[MACE-MPA-0 (machine-learned potential)] hexagonal ZrCuAl [P63/mmc, No. 194]: elastic constant C44 = 67.32 GPa, Poisson's ratio (Hill average) = 0.239, longitudinal speed of sound in a polycrystal = 5.674 km/s, transverse speed of sound in a polycrystal = 3.322 km/s, elastic Debye temperature = 428.6 K
[GGA-PBEsol] trigonal Cd2HgSSe2 [P3m1, No. 156]: elastic constant C44 = 13.34 GPa, Poisson's ratio (Hill average) = 0.370, longitudinal speed of sound in a polycrystal = 3.462 km/s, transverse speed of sound in a polycrystal = 1.573 km/s, elastic Debye temperature = 175.5 K
[PET-OMat-S (machine-learned potential)] tetragonal LiSr2NS [P4/mmm, No. 123]: elastic constant C44 = 24.24 GPa, Poisson's ratio (Hill average) = 0.214, longitudinal speed of sound in a polycrystal = 5.386 km/s, transverse speed of sound in a polycrystal = 3.248 km/s, elastic Debye temperature = 387.4 K
[SevenNet-l3i5 (machine-learned potential)] rhombohedral BeHgMg2S4 [R3m, No. 160]: elastic constant C44 = 15.58 GPa, Poisson's ratio (Hill average) = 0.368, longitudinal speed of sound in a polycrystal = 4.608 km/s, transverse speed of sound in a polycrystal = 2.108 km/s, elastic Debye temperature = 253.3 K
[MACE-MPA-0 (machine-learned potential)] tetragonal Cu4Sb [I4/m, No. 87]: elastic constant C44 = 33.17 GPa, Poisson's ratio (Hill average) = 0.383, longitudinal speed of sound in a polycrystal = 4.035 km/s, transverse speed of sound in a polycrystal = 1.758 km/s, elastic Debye temperature = 244.2 K
[PET-OMat-S (machine-learned potential)] trigonal Pb3Ge2Si [P3m1, No. 156]: elastic constant C44 = 21.80 GPa, Poisson's ratio (Hill average) = 0.253, longitudinal speed of sound in a polycrystal = 3.275 km/s, transverse speed of sound in a polycrystal = 1.882 km/s, elastic Debye temperature = 194.8 K
[MACE-MPA-0 (machine-learned potential)] tetragonal Sc2MnAuC [P4/mmm, No. 123] (remark: not the ground state): elastic constant C44 = 49.44 GPa, Poisson's ratio (Hill average) = 0.271, longitudinal speed of sound in a polycrystal = 4.504 km/s, transverse speed of sound in a polycrystal = 2.526 km/s, elastic Debye temperature = 335.7 K
[PET-MAD-S 1.6 (machine-learned potential)] tetragonal Ba2Zn2BiSbF2 [P4mm, No. 99] (remark: doubtful: the cell is unstable against strain in DFT): elastic constant C44 = 24.20 GPa, Poisson's ratio (Hill average) = 0.262, longitudinal speed of sound in a polycrystal = 3.220 km/s, transverse speed of sound in a polycrystal = 1.828 km/s, elastic Debye temperature = 208.1 K